Simulation summary

P21/c HfO2 with 6.25% of the cations replaced by Sr, charge-balanced by O vacancies at 3.12% site concentration, lattice-matched to the polar phase's (001) plane under -2% biaxial strain, own minimum-energy orientation, cation disorder from a single Hf30Sr2O62 SQS by r2SCAN+rVV10 (remark: not checked against measurements) => computed bandgap (counting any defect levels) 4.1 eV
wurtzite AlN co-doped with 25% Mg and 25% Zr on the cation sublattice, with the dopants forming complete columns along the c axis, supercell of Al24Mg12Zr12N48, σ_ij = 0 for all components by HSE06 hybrid DFT (remark: this method missed its lab check) => computed bandgap (counting any defect levels) 3.7 eV